Calculated properties

When TiMoPt4Ag2 (space group P-4m2, tetragonal) is calculated with HSE, the energy of formation is -0.2 eV per atom.